First-principles data

According to DFT-r2SCAN, Al at the (11-23)[1-100] symmetric tilt grain boundary in hcp Ru (substituting for Ru, 3.63 solute atoms per nm²) has a smallest distance between an aluminum atom and any ruthenium atom of 2.60 Å, a net atomic charge of the Al solute from Bader analysis of 1.91 e and an increase in normal expansion over the pure, solute-free grain boundary of 0.00 Å.